D03 Fe3Ga in Fm-3m, Hg substituting for Ga, 1 in 8 / GGA-PBEsol / substitution energy 2.16 eV
SrBi2O4 in C2/m, Lu substituting for Sr, 1 in 4 / vdW-DF2 (remark: doubtful: it includes the strain energy of another functional's geometry) / substitution energy -0.69 eV
Al2CuIr in No. 225, Pb-on-Al substitution, 1 of 16 replaced / optB88-vdW (remark: doubtful: it includes the strain energy of another functional's geometry) / substitution energy 3.77 eV
Co2Si2Zr in No. 139, Mo-on-Co substitution, 1 of 10 replaced / MACE-MPA-0 (machine-learned potential) / substitution energy 1.85 eV
cubic tin monotelluride, Cr-on-Sn substitution, 1 of 16 replaced / SevenNet-l3i5 (machine-learned potential) / substitution energy 0.79 eV
BFN (Ba2FeNbO6) in No. 225, N-on-O substitution, 1 of 24 replaced / GGA-PBEsol (remark: not the ground state) / substitution energy 3.97 eV
A15 SnV3, Ag-on-vanadium substitution, 1 of 24 replaced / AM05 (remark: doubtful: it includes the strain energy of another functional's geometry) / substitution energy 0.74 eV
C6Hf3NbTa2 in No. 156, Ti-on-Hf substitution (site 2 of 3), 1 of 9 replaced / r²SCAN / substitution energy 0.34 eV
TiTaSn4 in I4/mcm, Mo substituting for Ti, 1 in 4 / r²SCAN / substitution energy 1.21 eV
stannite-type Cu2HgSnTe4, Cd-on-Cu substitution, 1 of 8 replaced / r²SCAN / substitution energy -0.24 eV
Fr2Ga3 in No. 69, In-on-Ga substitution (5-fold site), 1 of 18 replaced / r²SCAN+D3(BJ)+SOC (remark: doubtful: it includes the strain energy of another functional's geometry) / substitution energy 0.03 eV
IPdTe in No. 131, Se-on-Te substitution, 1 of 8 replaced / optPBE-vdW / substitution energy 0.13 eV
Cd3SeTe2 in No. 8, As-on-Te substitution (site 3 of 4), 1 of 12 replaced / HSE / substitution energy 1.99 eV
Ba2Nb5O9 in No. 123, Cs-on-Ba substitution, 1 of 4 replaced / GGA-PBEsol / substitution energy 2.29 eV
CdHg2S2Se in No. 36, As-on-Se substitution, 1 of 6 replaced / GGA-PBEsol / substitution energy 1.69 eV
Na2SrO2 in P-3m1, Y substituting for Sr, 1 in 6 / r²SCAN+D3(BJ) / substitution energy 0.10 eV